Relaxed structures from a DFT study of these cases:
- a Si dangling bond (backed by three Si) with added O near the interface of HfSiO4 on Si(001)
- a Si dangling bond (backed by three Si) near the interface of HfSiO4 on Si(001)

They can include metastable forms and reference structures, such as a clean host or a free molecule. Learned potentials proposed many of the starting structures, and made any amorphous part.

A periodic cell (H3Hf19O89Si123, charge -1), relaxed in r2SCAN:
234
Lattice="10.8885 0 0 0 10.8885 0 -1.2979 0.0441 32.6726" pbc="T T T"
O 9.254 1.425 0.149
O 1.201 3.926 0.089
O 3.615 6.822 0.089
Si 7.552 8.533 0.425
Si 5.696 10.181 0.411
Si 0.254 5.225 0.458
Si 4.848 5.779 0.463
Si 8.103 2.489 0.634
Si 10.35 0.332 0.703
Si 2.57 7.935 0.726
Si 2.284 2.877 0.762
Si 6.473 1.214 1.746
Si 9.325 4.182 1.727
Si 6.488 6.896 1.78
Si 3.874 9.547 1.832
Si 3.852 4.149 1.906
Si 9.174 9.538 1.853
Si 1.044 1.405 2.051
Si 1.11 6.736 2.054
Si 5.206 2.68 3.141
Si 7.884 5.489 3.082
Si 10.563 8.185 3.211
Si 2.479 10.877 3.221
Si 7.861 0.009 3.252
Si 10.581 2.845 3.284
Si 5.142 8.154 3.259
Si 2.51 5.431 3.378
Si 6.574 4.081 4.495
Si 3.816 1.383 4.567
Si 9.223 1.413 4.585
Si 9.201 6.816 4.552
Si 1.093 9.519 4.565
Si 6.508 9.532 4.609
Si 1.084 4.103 4.678
Si 3.836 6.834 4.681
Si 10.619 0.029 5.905
Si 7.885 2.759 5.948
Si 5.225 5.428 5.931
Si 5.154 0.022 5.952
Si 2.451 2.708 5.973
Si 10.58 5.49 5.954
Si 2.435 8.193 5.981
Si 7.871 8.166 5.953
Si 1.079 1.354 7.327
Si 6.524 1.389 7.298
Si 3.829 4.095 7.291
Si 9.245 4.111 7.326
Si 1.06 6.835 7.316
Si 6.537 6.799 7.338
Si 3.798 9.558 7.338
Si 9.257 9.551 7.272
Si 7.889 0.011 8.636
Si 2.448 5.463 8.634
Si 2.437 0.014 8.71
Si -0.28 2.737 8.678
Si 5.177 2.746 8.662
Si 7.897 5.455 8.713
Si -0.288 8.202 8.662
Si 5.16 8.176 8.686
Si 3.829 1.398 10.027
Si 9.22 1.368 10.021
Si 1.11 4.109 10.016
Si 3.776 6.814 10.037
Si 9.258 6.849 10.041
Si 6.548 9.545 10.031
Si 6.514 4.091 10.061
Si 1.067 9.525 10.054
Si 5.189 0.033 11.379
Si 7.853 2.698 11.414
Si 2.498 2.778 11.381
Si -0.248 5.486 11.366
Si 5.145 5.469 11.404
Si 2.424 8.163 11.427
Si 7.891 8.186 11.42
Si -0.314 10.892 11.374
Si 1.107 1.377 12.628
Si 9.25 4.114 12.659
Si 3.834 9.555 12.716
Si 6.49 1.352 12.843
Si 3.833 4.12 12.825
Si 1.072 6.802 12.822
Si 6.497 6.829 12.765
Si 9.235 9.555 12.8
Si -0.226 2.755 13.926
Si 2.444 0.039 14.003
Si 7.857 5.399 14.042
Si 5.171 8.245 14.143
Si 5.156 2.743 14.239
Si 2.472 5.474 14.204
Si -0.318 8.17 14.165
Si 7.851 10.862 14.21
Si 9.32 1.448 15.29
Si 1.057 4.036 15.419
Si 9.089 6.821 15.436
Si 1.155 9.562 15.402
Si 3.669 1.379 15.507
Si 6.606 4.073 15.576
Si 3.858 6.872 15.553
Si 6.523 9.495 15.69
Si -0.129 0.193 16.604
Si -0.497 5.301 16.587
Si 5.626 5.874 16.716
Si 8.361 2.964 16.794
Si 2.737 8.527 16.829
Si 4.897 10.791 16.829
Si 2.013 2.443 16.89
Si 7.323 7.543 16.895
O 9.365 4.199 17.253
O 0.899 1.272 17.371
O 3.85 9.64 17.53
H 9.981 10.335 17.621
O 0.323 6.18 17.678
O 5.352 0.823 18.115
O 8.204 2.036 18.097
H 5.252 5.517 18.107
O 2.067 8.212 18.29
O 2.371 2.982 18.373
O 7.624 7.537 18.509
Hf 0.573 7.169 19.318
O 3.143 0.646 19.621
Si 4.775 1.003 19.612
O -0.321 0.451 19.836
O 9.905 8.566 19.775
Hf 3.188 9.421 19.906
Hf 8.83 1.719 19.958
Hf 1.509 2.101 19.989
O 9.803 5.888 20.01
O -0.123 3.266 20.149
O 4.145 7.734 20.096
O 5.081 2.449 20.237
O 7.498 0.387 20.3
O 4.327 5.047 20.26
O 1.937 6.252 20.327
O 1.262 9.217 20.35
O 8.312 3.638 20.435
Hf 8.229 7.29 20.38
Si -0.239 9.845 20.514
O 5.192 10.539 20.475
Si 9.699 4.389 20.72
Si 3.508 6.37 20.744
Si 4.235 3.621 21.022
O 2.692 3.176 21.096
O 7.594 8.993 21.28
Si 6.612 10.365 21.449
O 7.036 6.225 21.661
O 1.379 0.951 21.885
O 9.324 1.666 22.098
O 3.163 9.771 22.056
O -0.638 9.909 22.073
O 9.935 4.729 22.296
O 3.61 6.571 22.323
O 9.287 7.362 22.351
O 4.894 3.882 22.512
O 5.731 9.252 22.609
Si 2.659 0.307 22.721
O 6.907 0.581 22.653
O 3.824 1.369 22.917
Si 8.016 1.678 23.122
Si 9.65 6.035 23.225
Hf 7.341 8.012 23.212
Hf -0.191 0.396 23.326
Hf 4.123 8.2 23.331
O 7.341 3.122 23.369
Hf 6.538 5.041 23.352
O 5.729 6.973 23.905
O 2.075 8 24.021
O 8.241 5.909 24.063
O 1.842 10.912 24.106
Hf 4.553 2.689 24.223
O 0.044 6.179 24.169
O 8.903 1.009 24.349
O 7.835 9.153 24.668
Si 1.334 6.826 24.88
O 5.643 1.292 25.02
O -0.249 10.029 24.951
O 3.98 9.228 25.143
O 5.61 4.381 25.173
O 2.435 5.675 25.213
O 2.982 3.123 25.332
Hf 1.745 9.437 25.739
Hf 8.858 10.337 25.816
Si 2.511 4.402 26.216
O 0.938 7.686 26.192
Si 5.89 1.088 26.586
Si 4.519 9.247 26.681
O 7.438 0.709 26.909
O -1.065 1.195 26.948
O 1.049 4.298 26.932
O 5.609 8.106 27.029
O 5.081 10.695 27.092
Hf 5.692 4.418 27.245
O 1.183 10.65 27.205
O 5.576 2.486 27.294
O 3.573 4.619 27.448
O 8.991 9.217 27.426
O 3.119 9.113 27.467
O 7.615 4.698 27.741
Si 0.197 0.797 27.823
O 1.128 2.035 28.387
Si 5.799 7.648 28.613
Hf 8.397 1.102 28.683
O 5.181 6.14 28.667
Hf 0.595 4.113 28.787
O 9.572 3.217 28.896
O 7.393 7.673 28.895
Si 8.456 8.899 28.924
O 3.536 0.869 29.034
Si 8.643 4.606 28.993
O -0.93 5.623 29.048
O -0.595 0.324 29.189
O 5.246 3.81 29.541
O 4.877 8.61 29.494
O 7.822 10.283 29.46
Si 2.309 1.711 29.567
O 1.62 5.732 29.638
Hf 3.676 5.06 29.73
Hf 3.342 9.806 29.667
O 7.161 2.087 29.772
O -1.092 8.524 29.826
O 2.402 3.321 29.895
O 1.611 8.788 29.91
O 7.723 4.553 30.334
Si 6.544 3.409 30.434
Hf 0.171 7.032 30.4
O 1.583 0.673 30.589
Hf 0.192 10.107 30.742
O 3.846 10.262 31.547
O 3.966 5.36 31.614
O -0.91 6.076 31.716
O 6.773 8.071 31.721
O 6.113 3.182 31.965
O 0.423 8.427 32.055
O -1.017 10.808 32.061
H 1.686 2.22 32.338

A periodic cell (H3Hf19O89Si123, net moment 1 μB), relaxed in r2SCAN:
234
Lattice="10.8885 0 0 0 10.8885 0 -1.2979 0.0441 32.6726" pbc="T T T"
O 9.274 1.437 0.134
O 1.204 3.923 0.077
O 3.591 6.805 0.074
Si 0.254 5.219 0.442
Si 4.825 5.765 0.429
Si 5.594 10.25 0.444
Si 7.575 8.53 0.542
Si 8.124 2.502 0.614
Si 10.377 0.355 0.687
Si 2.288 2.876 0.748
Si 2.54 7.912 0.708
Si 9.33 4.188 1.726
Si 6.518 1.229 1.758
Si 6.425 6.871 1.8
Si 3.854 4.143 1.9
Si 3.826 9.505 1.855
Si 9.22 9.584 1.883
Si 1.052 1.418 2.055
Si 1.101 6.72 2.054
Si 5.199 2.675 3.144
Si 7.889 5.496 3.082
Si 10.57 8.175 3.223
Si 2.471 10.886 3.235
Si 7.872 0.015 3.279
Si 10.581 2.852 3.288
Si 5.125 8.154 3.286
Si 2.511 5.426 3.377
Si 6.571 4.082 4.493
Si 3.817 1.38 4.577
Si 9.232 1.425 4.601
Si 9.195 6.82 4.561
Si 1.091 9.519 4.576
Si 6.506 9.533 4.62
Si 1.085 4.103 4.683
Si 3.823 6.823 4.698
Si 10.62 0.031 5.917
Si 5.221 5.423 5.938
Si 5.154 0.023 5.962
Si 2.449 2.709 5.979
Si 7.885 2.768 5.953
Si 10.58 5.491 5.958
Si 2.431 8.194 5.993
Si 7.868 8.166 5.963
Si 1.081 1.354 7.336
Si 6.523 1.394 7.302
Si 3.826 4.092 7.299
Si 9.246 4.115 7.333
Si 1.055 6.835 7.323
Si 6.535 6.796 7.344
Si 3.797 9.559 7.345
Si 9.254 9.551 7.279
Si 7.888 0.016 8.639
Si 2.446 5.464 8.639
Si 2.437 0.015 8.717
Si -0.28 2.738 8.683
Si 5.176 2.747 8.669
Si 7.896 5.456 8.719
Si -0.29 8.203 8.668
Si 5.159 8.174 8.69
Si 3.829 1.399 10.033
Si 9.219 1.369 10.025
Si 1.109 4.111 10.021
Si 3.774 6.814 10.042
Si 9.256 6.85 10.047
Si 6.547 9.546 10.032
Si 6.513 4.092 10.066
Si 1.066 9.526 10.059
Si 5.188 0.033 11.383
Si 7.852 2.699 11.418
Si 2.497 2.779 11.385
Si -0.249 5.487 11.369
Si 5.143 5.47 11.407
Si 2.423 8.164 11.43
Si 7.89 8.189 11.423
Si -0.315 10.893 11.378
Si 1.106 1.379 12.63
Si 9.249 4.115 12.661
Si 3.833 9.556 12.719
Si 6.49 1.353 12.845
Si 3.832 4.121 12.828
Si 1.071 6.803 12.824
Si 6.495 6.831 12.766
Si 9.234 9.557 12.802
Si -0.228 2.756 13.928
Si 2.443 0.041 14.004
Si 7.856 5.401 14.042
Si 5.17 8.246 14.143
Si 5.155 2.745 14.24
Si 2.471 5.475 14.205
Si -0.319 8.173 14.166
Si 7.85 10.863 14.211
Si 9.319 1.45 15.292
Si 1.055 4.038 15.419
Si 9.088 6.823 15.434
Si 1.153 9.565 15.402
Si 3.668 1.381 15.506
Si 6.605 4.075 15.575
Si 3.857 6.873 15.553
Si 6.523 9.496 15.688
Si -0.129 0.195 16.605
Si -0.498 5.303 16.586
Si 5.625 5.875 16.716
Si 8.359 2.968 16.794
Si 2.736 8.529 16.826
Si 4.897 10.792 16.826
Si 2.012 2.446 16.888
Si 7.321 7.545 16.891
O 9.363 4.202 17.25
O 0.899 1.274 17.37
O 3.849 9.641 17.524
H 9.98 10.335 17.621
O 0.322 6.184 17.674
O 5.353 0.822 18.111
O 8.201 2.039 18.095
H 5.251 5.517 18.106
O 2.066 8.215 18.286
O 2.373 2.986 18.369
O 7.625 7.54 18.504
Hf 0.572 7.171 19.316
O 3.142 0.647 19.617
Si 4.775 1.004 19.608
O -0.323 0.455 19.835
O 9.902 8.568 19.773
Hf 3.186 9.421 19.901
Hf 8.828 1.724 19.956
Hf 1.508 2.103 19.982
O 9.802 5.89 20.007
O -0.124 3.267 20.145
O 4.146 7.737 20.09
O 5.081 2.451 20.23
O 4.325 5.051 20.25
O 7.498 0.39 20.3
O 1.936 6.255 20.324
O 1.26 9.218 20.346
O 8.312 3.641 20.44
Hf 8.231 7.294 20.372
Si -0.241 9.848 20.509
O 5.191 10.541 20.474
Si 9.701 4.392 20.719
Si 3.507 6.373 20.736
Si 4.234 3.624 21.009
O 2.692 3.176 21.091
O 7.59 8.993 21.276
Si 6.611 10.367 21.445
O 7.035 6.228 21.657
O 1.378 0.953 21.883
O 9.324 1.668 22.1
O 3.16 9.767 22.054
O -0.638 9.912 22.071
O 9.942 4.733 22.294
O 3.612 6.574 22.316
O 9.285 7.364 22.349
O 4.894 3.886 22.5
O 5.727 9.251 22.61
Si 2.658 0.303 22.714
O 6.906 0.577 22.653
O 3.827 1.361 22.911
Si 8.013 1.677 23.12
Si 9.65 6.037 23.223
Hf 7.338 8.01 23.204
Hf -0.191 0.403 23.315
Hf 6.541 5.045 23.332
Hf 4.121 8.196 23.326
O 7.331 3.119 23.367
O 5.727 6.971 23.903
O 2.069 7.999 24.016
O 8.239 5.906 24.058
O 1.844 10.912 24.102
Hf 4.562 2.686 24.2
O 0.037 6.182 24.18
O 8.901 1.006 24.348
O 7.833 9.147 24.667
Si 1.335 6.823 24.878
O 5.658 1.301 25.012
O -0.241 10.029 24.951
O 5.612 4.385 25.167
O 2.438 5.672 25.209
O 3.963 9.218 25.157
O 2.998 3.118 25.325
Hf 1.735 9.438 25.723
Hf 8.858 10.333 25.799
Si 2.519 4.395 26.204
O 0.954 7.683 26.197
Si 5.9 1.095 26.575
Si 4.523 9.258 26.683
O 7.442 0.699 26.906
O -1.057 1.19 26.946
O 1.059 4.282 26.925
O 5.623 8.13 27.043
O 5.075 10.712 27.08
Hf 5.702 4.422 27.214
O 1.188 10.625 27.224
O 5.601 2.492 27.296
O 3.579 4.614 27.444
O 8.992 9.207 27.413
O 3.142 9.116 27.506
O 7.621 4.706 27.73
Si 0.202 0.784 27.818
O 1.139 2.019 28.385
Si 5.802 7.65 28.616
Hf 8.4 1.1 28.672
O 5.183 6.144 28.658
Hf 0.6 4.097 28.773
O 9.574 3.215 28.885
O 7.394 7.673 28.924
Si 8.462 8.898 28.907
O 3.555 0.855 29.046
Si 8.646 4.604 28.979
O -0.924 5.619 29.043
O -0.593 0.324 29.19
O 5.248 3.806 29.541
O 4.891 8.6 29.531
O 7.832 10.278 29.459
Si 2.321 1.697 29.562
O 1.621 5.718 29.631
Hf 3.339 9.784 29.633
Hf 3.681 5.05 29.698
O 7.171 2.081 29.778
O -1.087 8.517 29.813
O 2.408 3.307 29.891
O 1.615 8.767 29.914
O 7.727 4.555 30.325
Si 6.551 3.408 30.422
Hf 0.169 7.015 30.374
O 1.601 0.647 30.583
Hf 0.193 10.094 30.722
O 3.97 5.362 31.595
O 3.863 10.246 31.57
O -0.924 6.079 31.709
O 6.693 8.13 31.777
O 6.121 3.19 31.959
O 0.404 8.419 32.047
O -0.997 10.805 32.059
H 1.687 2.207 32.33

A periodic cell (H3Hf19O89Si123, charge +1), relaxed in r2SCAN:
234
Lattice="10.8885 0 0 0 10.8885 0 -1.2979 0.0441 32.6726" pbc="T T T"
O 9.274 1.439 0.138
O 1.208 3.917 0.085
O 3.601 6.807 0.087
Si 0.261 5.218 0.433
Si 4.835 5.764 0.425
Si 5.607 10.246 0.429
Si 7.552 8.551 0.517
Si 8.122 2.503 0.608
Si 10.375 0.354 0.683
Si 2.293 2.867 0.744
Si 2.546 7.917 0.702
Si 6.51 1.225 1.741
Si 9.335 4.186 1.721
Si 6.435 6.868 1.791
Si 3.837 9.514 1.841
Si 3.86 4.139 1.894
Si 9.215 9.584 1.874
Si 1.105 6.721 2.048
Si 1.056 1.413 2.055
Si 5.198 2.672 3.145
Si 7.884 5.49 3.071
Si 10.57 8.181 3.21
Si 2.475 10.883 3.233
Si 7.869 0.017 3.269
Si 10.581 2.85 3.282
Si 5.129 8.152 3.272
Si 2.511 5.422 3.369
Si 6.573 4.073 4.486
Si 9.197 6.817 4.542
Si 3.819 1.377 4.574
Si 9.233 1.42 4.59
Si 1.095 9.516 4.567
Si 6.505 9.533 4.606
Si 1.09 4.098 4.674
Si 3.829 6.821 4.682
Si 10.621 0.028 5.912
Si 5.22 5.418 5.932
Si 10.577 5.491 5.947
Si 5.157 0.017 5.961
Si 2.449 2.707 5.979
Si 7.883 2.763 5.952
Si 2.433 8.192 5.985
Si 7.872 8.161 5.951
Si 1.081 1.349 7.327
Si 6.525 1.387 7.297
Si 3.83 4.087 7.292
Si 9.249 4.11 7.32
Si 1.059 6.829 7.308
Si 6.535 6.794 7.327
Si 9.253 9.546 7.266
Si 3.799 9.553 7.337
Si 2.446 5.461 8.637
Si 7.89 10.896 8.639
Si -0.28 2.735 8.681
Si 5.177 2.74 8.669
Si 7.896 5.451 8.714
Si -0.289 8.196 8.664
Si 5.161 8.169 8.688
Si 2.437 10.897 8.714
Si 3.825 1.393 10.027
Si 9.218 1.366 10.017
Si 1.108 4.107 10.011
Si 3.774 6.813 10.034
Si 9.252 6.847 10.034
Si 1.065 9.521 10.049
Si 6.544 9.543 10.025
Si 6.513 4.09 10.057
Si 5.183 0.028 11.385
Si 7.852 2.694 11.419
Si 2.495 2.776 11.388
Si -0.251 5.481 11.37
Si 5.143 5.466 11.409
Si 2.423 8.161 11.432
Si 7.887 8.185 11.424
Si -0.317 10.887 11.379
Si 1.101 1.376 12.625
Si 9.242 4.117 12.655
Si 3.827 9.554 12.717
Si 6.484 1.353 12.838
Si 3.829 4.121 12.823
Si 1.067 6.8 12.816
Si 6.488 6.834 12.761
Si 9.228 9.553 12.795
Si -0.234 2.754 13.938
Si 2.437 0.041 14.015
Si 7.853 5.399 14.051
Si 5.152 2.744 14.244
Si 2.469 5.475 14.21
Si -0.323 8.167 14.166
Si 5.162 8.242 14.154
Si 7.842 10.859 14.209
Si 9.305 1.443 15.285
Si 1.055 4.037 15.413
Si 9.081 6.826 15.431
Si 1.141 9.558 15.396
Si 3.665 1.387 15.502
Si 6.598 4.077 15.576
Si 3.846 6.873 15.559
Si 6.52 9.495 15.683
Si -0.149 0.183 16.601
Si -0.497 5.307 16.598
Si 5.614 5.87 16.726
Si 8.358 2.96 16.806
Si 2.724 8.535 16.84
Si 4.892 10.796 16.834
Si 2 2.439 16.901
Si 7.317 7.541 16.905
O 9.364 4.198 17.239
O 0.887 1.264 17.331
O 3.844 9.645 17.5
H 9.964 10.33 17.623
O 0.319 6.196 17.67
O 5.35 0.82 18.115
O 8.204 2.03 18.098
H 5.238 5.505 18.113
O 2.047 8.231 18.29
O 2.353 2.975 18.377
O 7.624 7.541 18.507
Hf 0.569 7.176 19.331
O 3.139 0.648 19.618
Si 4.773 1.005 19.616
O -0.319 0.453 19.84
O 9.899 8.573 19.776
Hf 8.83 1.718 19.974
Hf 1.511 2.111 20.027
O 9.804 5.891 20.006
Hf 3.183 9.431 19.955
O 4.144 7.741 20.067
O 5.08 2.456 20.227
O -0.12 3.271 20.156
O 4.334 5.055 20.247
O 7.492 0.391 20.305
O 1.943 6.256 20.316
O 8.314 3.641 20.432
Hf 8.229 7.294 20.39
O 1.253 9.205 20.369
Si -0.245 9.847 20.523
O 5.186 10.544 20.484
Si 9.699 4.394 20.724
Si 3.516 6.379 20.729
Si 4.247 3.633 21.017
O 2.701 3.193 21.107
O 7.589 8.995 21.284
Si 6.609 10.368 21.458
O 7.037 6.229 21.661
O 1.384 0.956 21.894
O 9.323 1.669 22.102
O 3.159 9.772 22.07
O -0.643 9.918 22.081
O 9.935 4.735 22.299
O 3.619 6.588 22.306
O 9.289 7.367 22.346
O 4.906 3.891 22.505
O 5.726 9.251 22.616
Si 2.663 0.311 22.736
O 6.907 0.581 22.66
O 3.833 1.368 22.912
Si 8.016 1.678 23.128
Si 9.655 6.042 23.227
Hf 7.342 8.013 23.216
Hf -0.19 0.402 23.335
Hf 6.549 5.043 23.348
Hf 4.131 8.191 23.348
O 7.342 3.123 23.374
O 5.731 6.971 23.914
O 2.078 8.002 24.024
O 1.845 0.032 24.118
O 8.244 5.922 24.063
Hf 4.564 2.691 24.211
O 0.045 6.187 24.176
O 8.907 1.009 24.353
O 7.831 9.157 24.67
Si 1.341 6.824 24.882
O 5.656 1.302 25.017
O -0.24 10.028 24.959
O 5.614 4.386 25.168
O 2.444 5.672 25.208
O 3.968 9.228 25.163
O 2.997 3.117 25.329
Hf 1.739 9.436 25.739
Hf 8.858 10.335 25.813
Si 2.519 4.397 26.206
O 0.958 7.68 26.203
Si 5.9 1.098 26.581
Si 4.529 9.262 26.689
O 7.444 0.704 26.908
O -1.057 1.189 26.947
O 1.056 4.287 26.921
O 5.626 8.132 27.046
O 5.079 10.715 27.09
Hf 5.704 4.426 27.222
O 1.182 10.616 27.241
O 5.603 2.497 27.298
O 3.577 4.615 27.447
O 8.988 9.206 27.42
O 3.144 9.116 27.506
O 7.621 4.712 27.732
Si 0.2 0.787 27.823
O 1.14 2.022 28.381
Si 5.802 7.652 28.621
Hf 8.397 1.106 28.677
O 5.181 6.146 28.658
Hf 0.6 4.1 28.77
O 9.574 3.221 28.885
O 7.392 7.675 28.931
Si 8.456 8.902 28.915
O 3.556 0.858 29.041
Si 8.647 4.612 28.98
O -0.923 5.627 29.041
O -0.597 0.335 29.197
O 5.25 3.811 29.54
O 4.887 8.6 29.533
O 7.829 10.284 29.463
Si 2.322 1.701 29.557
O 1.622 5.723 29.627
Hf 3.336 9.787 29.627
Hf 3.679 5.052 29.694
O 7.172 2.085 29.787
O -1.089 8.524 29.817
O 2.407 3.31 29.891
O 1.61 8.767 29.91
O 7.729 4.562 30.327
Si 6.552 3.416 30.421
Hf 0.17 7.02 30.362
O 1.603 0.649 30.578
Hf 0.195 10.097 30.718
O 3.972 5.359 31.594
O 3.86 10.252 31.56
O -0.913 6.076 31.706
O 6.722 8.115 31.785
O 6.12 3.2 31.96
O 0.409 8.419 32.046
O -0.987 10.807 32.066
H 1.692 2.196 32.328

A periodic cell (H3Hf19O89Si123, charge -1), relaxed in r2SCAN:
234
Lattice="10.8885 0 0 0 10.8885 0 -1.2979 0.0441 32.6726" pbc="T T T"
O 1.164 3.944 0.046
O 9.204 1.432 0.086
O 3.591 6.808 0.098
Si 0.24 5.259 0.411
Si 5.526 10.269 0.413
Si 8.07 2.531 0.539
Si 4.727 5.684 0.545
Si 7.292 8.598 0.503
Si 10.313 0.35 0.631
Si 2.218 2.879 0.741
Si 2.55 7.939 0.722
Si 6.426 1.269 1.69
Si 9.291 4.199 1.681
Si 9.111 9.526 1.746
Si 6.387 6.85 1.8
Si 3.804 9.541 1.877
Si 0.972 1.409 2.033
Si 3.726 4.122 1.994
Si 1.075 6.74 2.04
Si 5.145 2.669 3.148
Si 7.848 5.48 3.07
Si 7.8 0.007 3.18
Si 10.492 8.179 3.16
Si 2.403 10.887 3.224
Si 10.517 2.855 3.263
Si 5.08 8.149 3.283
Si 2.412 5.435 3.423
Si 9.163 1.401 4.545
Si 6.518 4.079 4.483
Si 9.15 6.818 4.536
Si 1.012 9.516 4.542
Si 3.759 1.373 4.571
Si 6.465 9.54 4.589
Si 0.999 4.094 4.697
Si 3.771 6.826 4.697
Si 5.103 0.013 5.946
Si 10.555 0.029 5.889
Si 7.829 2.745 5.925
Si 5.172 5.422 5.931
Si 7.823 8.17 5.938
Si 2.395 2.707 5.97
Si 10.511 5.492 5.961
Si 2.364 8.196 5.972
Si 1.024 1.347 7.317
Si 6.471 1.383 7.289
Si 3.777 4.088 7.29
Si 9.182 4.1 7.318
Si 1.005 6.83 7.314
Si 6.489 6.799 7.327
Si 9.206 9.548 7.266
Si 3.741 9.551 7.328
Si 2.399 5.46 8.631
Si 7.839 10.896 8.63
Si 2.386 0.011 8.702
Si -0.33 2.733 8.669
Si 5.128 2.74 8.659
Si 7.842 5.449 8.706
Si -0.337 8.201 8.659
Si 5.108 8.17 8.676
Si 3.781 1.391 10.023
Si 9.175 1.362 10.014
Si 1.064 4.101 10.01
Si 3.732 6.807 10.034
Si 9.211 6.84 10.034
Si 6.499 9.538 10.023
Si 6.466 4.085 10.058
Si 1.024 9.519 10.05
Si 5.143 0.027 11.375
Si 7.811 2.693 11.408
Si 2.455 2.773 11.38
Si -0.291 5.478 11.361
Si 5.101 5.463 11.402
Si 2.384 8.158 11.424
Si 7.846 8.179 11.413
Si -0.354 10.889 11.369
Si 1.068 1.37 12.63
Si 9.212 4.104 12.656
Si 3.795 9.547 12.716
Si 6.449 1.347 12.836
Si 3.794 4.114 12.825
Si 1.035 6.791 12.816
Si 6.458 6.819 12.763
Si 9.198 9.549 12.79
Si -0.262 2.749 13.93
Si 2.408 0.032 14.006
Si 7.82 5.387 14.041
Si 5.136 8.237 14.141
Si 5.123 2.74 14.239
Si 2.437 5.468 14.206
Si -0.352 8.164 14.154
Si 7.815 10.857 14.198
Si 9.28 1.44 15.289
Si 1.029 4.024 15.424
Si 9.061 6.811 15.422
Si 1.121 9.546 15.4
Si 3.643 1.372 15.506
Si 6.577 4.062 15.586
Si 3.823 6.868 15.556
Si 6.499 9.487 15.679
Si -0.17 0.175 16.593
Si -0.519 5.301 16.583
Si 5.598 5.872 16.716
Si 8.342 2.954 16.812
Si 2.713 8.53 16.838
Si 4.881 10.784 16.822
Si 1.983 2.423 16.895
Si 7.306 7.536 16.887
O 9.337 4.204 17.246
O 0.865 1.252 17.336
O 3.838 9.633 17.501
H 9.941 10.329 17.62
O 0.306 6.19 17.658
O 5.349 0.802 18.112
O 8.216 2.031 18.119
H 5.223 5.518 18.107
O 2.046 8.225 18.295
O 2.348 2.939 18.381
O 7.637 7.53 18.491
Hf 0.585 7.153 19.317
O 3.152 0.624 19.631
Si 4.784 0.984 19.615
O 9.927 8.557 19.779
O -0.288 0.423 19.858
Hf 8.856 1.693 19.983
Hf 1.523 2.076 20.032
O 9.819 5.861 19.998
Hf 3.202 9.412 19.989
O 4.15 7.715 20.077
O 5.088 2.433 20.234
O -0.106 3.242 20.155
O 7.516 0.365 20.311
O 4.346 5.036 20.284
O 1.953 6.215 20.297
Hf 8.254 7.273 20.365
O 1.28 9.173 20.406
O 8.338 3.611 20.47
Si -0.217 9.819 20.548
O 5.206 10.524 20.486
Si 9.726 4.373 20.731
Si 3.513 6.36 20.75
Si 4.255 3.604 21.037
O 2.709 3.165 21.111
O 7.598 8.964 21.274
Si 6.627 10.338 21.462
O 7.088 6.182 21.616
O 1.398 0.927 21.923
O 9.357 1.624 22.111
O 3.197 9.778 22.098
O -0.622 9.881 22.104
O 9.999 4.726 22.298
O 3.575 6.596 22.322
O 9.32 7.346 22.329
O 4.928 3.857 22.518
O 5.746 9.227 22.629
O 6.93 0.547 22.664
Si 2.684 0.308 22.771
O 3.832 1.39 22.941
Si 8.05 1.632 23.13
Si 9.697 6.035 23.221
Hf 7.367 7.977 23.204
Hf 6.598 5.004 23.3
Hf -0.161 0.348 23.379
O 7.381 3.077 23.364
Hf 4.151 8.174 23.395
O 5.759 6.907 23.838
O 8.28 5.893 24.039
O 2.052 8.063 23.994
O 1.882 0.037 24.166
O 0.069 6.201 24.195
Hf 4.614 2.674 24.258
O 8.926 0.961 24.362
O 7.907 9.129 24.629
Si 1.373 6.869 24.866
O 5.645 1.222 25.023
O -0.207 10.015 25.02
O 5.715 4.339 25.123
O 2.529 5.749 25.144
O 3.966 9.124 25.224
O 3.139 3.23 25.452
Hf 1.88 9.427 25.81
Hf 8.875 10.289 25.836
Si 2.686 4.576 26.248
O 1.039 7.682 26.226
Si 5.909 0.983 26.588
Si 4.683 8.952 26.762
O 7.502 0.757 26.898
O -1 1.182 26.907
O 5.543 7.675 26.93
O 1.238 4.467 26.986
O 5.271 10.483 27.035
O 5.588 2.449 27.239
Hf 5.779 4.382 27.156
O 1.279 10.645 27.289
O 3.778 4.904 27.456
O 8.888 9.148 27.451
O 3.232 9.094 27.564
O 7.662 4.766 27.73
Si 0.263 0.83 27.796
O 1.173 2.114 28.29
Hf 8.46 1.205 28.637
O 9.636 3.3 28.848
Hf 0.669 4.196 28.785
O 3.609 0.999 28.94
Si 8.714 4.693 28.957
O -0.869 5.715 29.023
Si 8.45 8.98 28.988
O -0.541 0.416 29.175
O 7.381 7.809 29.333
O 5.38 4.115 29.421
Si 2.354 1.807 29.467
Hf 3.342 9.95 29.54
O 7.917 10.418 29.506
O 5.163 9.292 29.566
O 7.178 2.233 29.653
O 1.654 5.81 29.695
O 2.415 3.389 29.848
O -1.042 8.632 29.831
Hf 3.707 5.228 29.871
O 4.882 6.767 29.857
O 1.618 8.829 29.903
Si 5.932 7.985 30.067
Si 6.606 3.554 30.346
O 7.829 4.654 30.33
Hf 0.212 7.121 30.38
O 1.658 0.726 30.466
Hf 0.253 10.175 30.702
O 3.682 10.299 31.573
O -0.913 6.157 31.706
O 6.304 8.108 31.662
O 3.823 5.042 31.807
O 6.138 3.25 31.858
O -0.989 10.86 32.03
O 0.441 8.488 32.063
H 1.654 2.227 32.334
